Computed values

Q: What does r2SCAN give for the Cl dopant at the O site of amorphous In-Ga-O with cation ratio In:Ga = 3:1 (EF = EC, relative to ½Cl₂ and ½O₂, O site with In neighbors at 2.15, 2.16, 2.17 and 2.21 Å in the pristine host) (remark: a learned potential made the glass; not checked against measurements; one site in one model)?
A: The E^f (q = +1) is 2.45 eV.

Task: estimate the r2SCAN+rVV10//rev-vdW-DF2 result for Ru(CH3CH) adsorbed on Ru(10-15) (remark: the same calculation in rev-vdW-DF2 missed its lab check).
Answer: formation energy E_f with respect to solid ruthenium and gaseous CH₄ and H₂ 1.17 eV

Task: estimate the optB88-vdW//rev-vdW-DF2 result for the Al(CH₃)₃Br adsorbate on Mo(110) (remark: the same calculation in rev-vdW-DF2 missed its lab check; an adsorbate has partly split; a pose with a barely broken bond is lower; some starts fell apart, so it may be short-lived).
Answer: ΔEf [Al(s), HBr(g), CH₄(g), H₂(g) reference] -1.26 eV

Task: estimate the RPBE//rev-vdW-DF2 result for Si2 adsorbed on Ru/Si-terminated CsCl-type RuSi(110) (remark: the same calculation in rev-vdW-DF2 missed its lab check).
Answer: formation energy with SiH₄(g) and H₂(g) as reference states 0.16 eV